{"compound": "zinc-blende BP", "space_group": "F-43m", "system": "Cl interstitial, charge +1", "method": "DFT-PBEsol", "remark": "from a small supercell, whose images affect the defect strongly", "distance between Cl and its 2nd closest neighboring P atom [angstrom]": 2.35, "Cl–P stretching force constant for the 2nd nearest P atom [eV/Å²]": 7.0}